crystal & symmetry & system & observed & method & remark & result \\
\hline
tungsten(IV) sulfide (WS$_2$) & - & 2D sheet, bilayer, parallel stacking, S over W & - & DFT (LDA) & doubtful & electron affinity 4.21 eV \\
stannic sulfide (SnS$_2$) & - & 2D sheet & - & HSE06+D3(BJ) & - & computed minimum direct band gap 2.719 eV \\
Bi2SeTe2 & - & sheet & - & PBE+D3(BJ) & - & lattice constant a 4.265 Å; ⟨d$_{NN}$⟩ 3.049 Å; geometric thickness (center to center of the outermost atoms) 7.277 Å \\
HfZr3C4 & Cmmm & - & - & MACE-MPA-0 (machine-learned potential) & - & E$_f$ -0.91 eV per atom \\
strontium lanthanum germanide SrLaGe$_4$ & P6/mmm & 1/1 superlattice & - & PBE+D3(BJ) & - & DOS within ~0.4 eV of E$_F$ 0.489 states/eV per atom \\
ZnCdHg2S2Te2 & P3m1 & 2 + 2 superlattice & - & PBEsol+D3 & doubtful: it includes the strain energy of another functional's geometry & E$_f$ -0.31 eV per atom \\
BiSbSTe2 & - & sheet & - & r²SCAN+D4 & - & computed E$_{gap}$ 1.09 eV \\
ordered PtS$_{0.5}$Te$_{0.5}$ & - & 2D sheet, bilayer, parallel stacking, S over Pt & - & RPBE & - & DOS within ~0.2 eV of E$_F$ 0.576 states/eV per atom \\
PtSSe & - & sheet & - & PBE+D3(BJ) & - & computed E$_{gap}$ 1.53 eV \\
ordered Al$_{0.5}$In$_{0.5}$GaNAs & Pmm2 & 1:1 superlattice & - & MACE-MPA-0 (machine-learned potential) & doubtful: it relaxed to a cell whose proportions differ from the given one's by over 8% & V/N 17.5 Å3/atom \\
In2GaP3 & P3m1 & - & - & DFT-PBEsol & - & effective mass of electrons 0.07 m₀ \\
gallium monoselenide (GaSe) & - & 2D sheet & - & hybrid DFT (HSE06) & - & ionization energy 6.39 eV \\
Ni6GaGe & P4/mmm & 2 + 2 superlattice & - & DFT (LDA) & doubtful & DOS within ~0.4 eV of E$_F$ 0.800 states/eV per atom \\
tungsten arsenide WAs & P6$_3$mc & - & - & DFT-PBE & - & V/N 17.5 Å3/atom \\
wurtzite ZnSe & P63mc & - & ZnSe (F-43m): formation enthalpy = -163 kJ/mol (298 K) & PET-OMat-S (machine-learned potential) & - & E$_f$ -0.71 eV per atom \\
TlGaSeTe & - & 2D sheet & - & PBE+D3(BJ) & - & E$_f$ -0.13 eV per atom \\
ordered Si$_{0.5}$Ge$_{0.5}$O$_2$ & F$\bar{4}$3m & 1/1 superlattice & - & DFT (r2SCAN) & doubtful & hole effective mass m$_h$* harmonically averaged over directions 1.721 m₀ \\
gold indium selenide AuInSe$_2$ & - & 2D sheet, bilayer, parallel stacking, Au over Se & - & PBE+D3(BJ) & - & lattice constant a 4.326 Å; ⟨d$_{NN}$⟩ 2.581 Å; geometric thickness (center to center of the outermost atoms) 10.54 Å; vertical separation of the two layer centers 6.834 Å \\
sodium lithium niobium oxide NaLiNb$_2$O$_6$ & R3 & 1/1 superlattice & - & HSE06@PBE & - & computed E$_{gap}$ 5.13 eV \\
SnSSe & - & 2D sheet, bilayer, 180° twist, Se on top of Se & - & HSEsol & doubtful & electron affinity 5.47 eV \\
BiSbSeTe$_2$ & - & 2D sheet & - & PBE+D3(BJ) & - & E$_f$ -0.16 eV per atom \\
MnFe$_3$Ni$_3$Co intermetallic & Pmm2 & 2/2 superlattice & - & DFT (LDA) & - & magnetic moment per atom 1.56 μ_B/atom \\
MnPtTeSe & Pma2 & 2/2 superlattice & - & DFT (r2SCAN) & doubtful: it includes the strain energy of another functional's geometry & E$_f$ -0.23 eV per atom \\
ZrSnSSe$_3$ & P3m1 & 1/1 superlattice & - & HSE06@PBE & - & computed E$_{gap}$ 1.21 eV \\
Ti2PBr & P-6m2 & - & - & DFT-PBE & - & V/N 17.0 Å3/atom \\
WRe$_3$ intermetallic & P$\bar{6}$m2 & - & - & DFT-PBEsol & - & E$_f$ 0.14 eV per atom \\
titanium(IV) selenide (TiSe$_2$) & - & 2D sheet, bilayer, 180° twist, Se on top of Se & - & WC & - & electron affinity 5.69 eV \\
nickelous bromide (NiBr$_2$) & - & 2D sheet, bilayer, 180° twist, Br above subsurface Br & - & PBE+D3(BJ) & - & largest on-site spin moment 1.369 μB; interlayer binding energy E$_b$ of the two sheets 0.243 J m⁻² \\
Mo$_2$Co$_3$Pt$_3$ intermetallic & P$\bar{4}$m2 & - & - & DFT-PBE & - & spin polarization near the Fermi level 10.85 %; largest on-site spin moment 0.838 μB \\
barium strontium zirconium oxide BaSrZr$_2$O$_6$ & P4/mmm & 1/1 superlattice & - & DFT-PBE & - & crystal density 5.634 g/cm^3; ⟨d$_{NN}$⟩ 2.273 Å; lattice constant a 5.943 Å; c-axis length 4.200 Å; mean Ba–neighbor distance (12 nearest neighbors) 2.983 Å; mean Sr–neighbor distance (12 nearest neighbors) 2.960 Å \\
tin lead phosphide SnPbP$_2$ & P2/c & 2/2 superlattice & - & DFT-PBE & - & mean Sn–neighbor distance (3 nearest neighbors) 2.675 Å; mean Pb–neighbor distance (3 nearest neighbors) 2.798 Å \\
molybdenum titanium vanadium silicide Mo$_2$TiVSi$_4$ & Pmm2 & - & - & DFT-PBE & - & DOS within ~0.4 eV of E$_F$ 0.602 states/eV per atom \\